DFT results

PBEsol gives NaScSSe [R3m] (with the lattice vectors of NaYSSe) an average distance from each atom to its closest neighbor of 2.772 Å and a Sc-site bond length averaged over the 6 nearest neighbours of 2.710 Å.